Computed values

Ru6CoRh (Pm-3); SevenNet-l3i5 (machine-learned potential); E_f: 0.19 eV per atom
RePt3O6 (Cmmm); SOGGA; E_f: -0.47 eV per atom
InGa2BAs4 (P-4m2); PBEsol; E_f: -0.04 eV per atom
Ga4SbSe3 (I4/mmm); mBEEF (remark: doubtful: it includes the strain energy of another functional's geometry); E_f: -0.19 eV per atom